* ordered MgTe0.2Se0.8 in P3m1: r2SCAN+rVV10 formation enthalpy -1.4 eV per atom